{"compound": "H/Si(111) at 1 ML on top Si sites with 5.2 H atoms per nm² swapped for F", "system": "one impact of a neutral 50 eV Ar atom, normal incidence, aimed 0.1 Å from the highest Si atom, on a line passing 0.10 Å from an H 1.5 Å above the top and 0.10 Å from an Si at the top, slab at 0 K, depths below the host's highest atom, negative above it", "method": "r2SCAN molecular dynamics", "remark": "one trajectory, not a mean", "nearest-neighbor distance dNN of the projectile at 23.8 fs [Å]": 1.68, "nearest-neighbor distance dNN of the projectile at 31.4 fs [Å]": 1.76, "nearest-neighbor distance dNN of the projectile at 107 fs [Å]": 2.95, "nearest-neighbor distance dNN of the projectile at 224 fs [Å]": 2.55, "nearest-neighbor distance dNN of the projectile at 290 fs [Å]": 3.42, "nearest-neighbor distance dNN of the projectile at 345.5 fs [Å]": 3.83}
{"compound": "uncovered (-111) face of HfO2 in the monoclinic phase", "system": "one impact of a neutral 5 eV H atom, normally incident, aimed 0.80 Å from O at depth 1.2 Å and 1.59 Å from Hf at depth 1.2 Å, substrate temperature 0 K, depths relative to the highest substrate atom, negative above it", "method": "r2SCAN molecular dynamics", "remark": "one trajectory, not a mean", "nearest-neighbor distance dNN of the projectile at 235.2 fs [Å]": 1.94}
{"compound": "bare α-Al2O3(0001)", "system": "one impact of a neutral 25 eV Ar atom, incident along the normal, on a line that passes 0.74 Å from O 0.1 Å below the top and 1.36 Å from Al at the top, slab at 0 K, depths below the host's highest atom, negative above it", "method": "r2SCAN molecular dynamics", "remark": "one trajectory, not a mean", "nearest-neighbor distance dNN of the projectile at 72 fs [Å]": 2.67, "nearest-neighbor distance dNN of the projectile at 90.6 fs [Å]": 3.03, "nearest-neighbor distance dNN of the projectile at 109.1 fs [Å]": 2.91, "nearest-neighbor distance dNN of the projectile at 126.5 fs [Å]": 3.11, "nearest-neighbor distance dNN of the projectile at 142.9 fs [Å]": 3.41}
{"compound": "W(110) loaded with 14.2 F per nm², starting from the bare surface", "system": "one impact of a neutral 25 eV Ar atom, perpendicular impact 0.1 Å from the topmost atom (F), trajectory 0.08 Å from F at +1.6 Å relative to the top and 1.37 Å from W at the top, substrate T = 0 K, depth referenced to the highest host atom, negative values above it", "method": "r2SCAN molecular dynamics", "remark": "one trajectory, not a mean", "nearest-neighbor distance dNN of the projectile at 1.2 fs [Å]": 3.22, "nearest-neighbor distance dNN of the projectile at 7.1 fs [Å]": 2.57, "nearest-neighbor distance dNN of the projectile at 13 fs [Å]": 1.95, "nearest-neighbor distance dNN of the projectile at 20.5 fs [Å]": 1.52, "nearest-neighbor distance dNN of the projectile at 21.8 fs [Å]": 1.53, "nearest-neighbor distance dNN of the projectile at 48.7 fs [Å]": 2.20}
{"compound": "bare Mo(110) surface", "system": "one impact of a neutral 25 eV Ne atom, θi = 0° from the normal, aim point 0.1 Å off the topmost Mo, impact parameter b = 0.10 Å (top Mo) and 1.47 Å (Mo, 2.1 Å deep), T_slab = 0 K, depth = 0 at the topmost host atom, positive downward", "method": "r2SCAN molecular dynamics", "remark": "one trajectory, not a mean", "nearest-neighbor distance dNN of the projectile at 0.8 fs [Å]": 3.72, "nearest-neighbor distance dNN of the projectile at 5 fs [Å]": 3.07, "nearest-neighbor distance dNN of the projectile at 9.3 fs [Å]": 2.42, "nearest-neighbor distance dNN of the projectile at 13.5 fs [Å]": 1.78, "nearest-neighbor distance dNN of the projectile at 18.4 fs [Å]": 1.30, "nearest-neighbor distance dNN of the projectile at 22.1 fs [Å]": 1.57}
{"compound": "bare Cu(111) surface", "system": "one impact of a neutral 5 eV O atom, incidence: normal, impact parameters: 0.71 Å and 1.90 Å (two first-layer Cu atoms), slab temperature: 0 K, depth origin: topmost host atom, positive downward", "method": "r2SCAN molecular dynamics", "remark": "one trajectory, not a mean", "nearest-neighbor distance dNN of the projectile at 1.2 fs [Å]": 2.90, "nearest-neighbor distance dNN of the projectile at 9 fs [Å]": 2.28, "nearest-neighbor distance dNN of the projectile at 15.8 fs [Å]": 1.67, "nearest-neighbor distance dNN of the projectile at 22.2 fs [Å]": 1.32, "nearest-neighbor distance dNN of the projectile at 24.7 fs [Å]": 1.44, "nearest-neighbor distance dNN of the projectile at 32.5 fs [Å]": 1.66}
{"compound": "α-quartz SiO2(0001) with 9.7 geminal silanols per nm², after 9.7 exchanges per nm² of OH for Cl", "system": "one impact of a neutral 25 eV Ar atom, incident along the normal, on a line that passes 1.93 Å from Cl 0.7 Å above the top and 0.54 Å from O 1.4 Å below the top, slab at 0 K, depths below the host's highest atom, negative above it", "method": "r2SCAN molecular dynamics", "remark": "one trajectory, not a mean", "nearest-neighbor distance dNN of the projectile at 39.6 fs [Å]": 1.68, "nearest-neighbor distance dNN of the projectile at 116.7 fs [Å]": 2.41, "nearest-neighbor distance dNN of the projectile at 228.9 fs [Å]": 2.87, "nearest-neighbor distance dNN of the projectile at 354.8 fs [Å]": 2.78, "nearest-neighbor distance dNN of the projectile at 518.5 fs [Å]": 2.78}
{"compound": "MoS2 (monolayer)", "system": "one impact of a neutral 25 eV Cl atom, incidence: normal, impact parameters: 1.44 Å and 1.89 Å (two first-layer S atoms), slab temperature: 0 K, depth origin: topmost host atom, positive downward", "method": "r2SCAN molecular dynamics", "remark": "one trajectory, not a mean", "nearest-neighbor distance dNN of the projectile at 0.8 fs [Å]": 3.70, "nearest-neighbor distance dNN of the projectile at 6.1 fs [Å]": 3.13, "nearest-neighbor distance dNN of the projectile at 11.5 fs [Å]": 2.58, "nearest-neighbor distance dNN of the projectile at 16.9 fs [Å]": 2.08, "nearest-neighbor distance dNN of the projectile at 22.6 fs [Å]": 1.68, "nearest-neighbor distance dNN of the projectile at 25.5 fs [Å]": 1.60}
{"compound": "β-Si3N4(0001) with 6.0 Si-H and 6.0 NH per nm²", "system": "one impact of a neutral 25 eV Ar atom, incident along the normal, aimed at a point 0.1 Å from the highest Si atom, on a line that passes 0.90 Å from H 1.0 Å above the top and 0.10 Å from Si 0.1 Å below the top, slab at 0 K, depths below the host's highest atom, negative above it", "method": "r2SCAN molecular dynamics", "remark": "one trajectory, not a mean", "nearest-neighbor distance dNN of the projectile at 1.2 fs [Å]": 2.96, "nearest-neighbor distance dNN of the projectile at 7.1 fs [Å]": 2.38, "nearest-neighbor distance dNN of the projectile at 13 fs [Å]": 1.97, "nearest-neighbor distance dNN of the projectile at 18.9 fs [Å]": 2.05, "nearest-neighbor distance dNN of the projectile at 26.3 fs [Å]": 1.58, "nearest-neighbor distance dNN of the projectile at 28.4 fs [Å]": 1.54}
{"compound": "WS2 (monolayer)", "system": "one impact of a neutral 15 eV Ar atom, θ = 0°, impact parameters 0.49 Å to the topmost S and 1.42 Å to W 1.6 Å below the top, T = 0 K, depth z positive into the slab from the highest host atom, z < 0 above it", "method": "r2SCAN molecular dynamics", "remark": "one trajectory, not a mean", "nearest-neighbor distance dNN of the projectile at 1.3 fs [Å]": 3.72, "nearest-neighbor distance dNN of the projectile at 8.9 fs [Å]": 3.08, "nearest-neighbor distance dNN of the projectile at 16.7 fs [Å]": 2.46, "nearest-neighbor distance dNN of the projectile at 25.1 fs [Å]": 1.93, "nearest-neighbor distance dNN of the projectile at 29.3 fs [Å]": 1.83, "nearest-neighbor distance dNN of the projectile at 42.4 fs [Å]": 2.20}